With DFT (r2SCAN), we obtain for monoclinic TlSrO2Cl in No. 11 a calculated band gap of 2.46 eV.